crystal & case & functional & remark & core-level As 3d5/2 binding energy (from the vacuum level of the adsorbate-free surface, calibrated to one measured line) [eV] \\
\hline
GaAs(100)-(2×2), ending in As dimers with one H each & surface As atom (bonded to 2 Ga and As; 0.2 Å below the adsorbate-free surface's top heavy atom) beside reacted SiMe3(NMe2) (turned into C5H16NSi (with H from the slab, with no bond to the surface)), coverage 0.78 per nm² & PBEsol ΔSCF on r2SCAN+rVV10 geometries & its lab check passed, but had no case like this; its calibration, in a metal, may not carry over; other products may be lower & 45.32 \\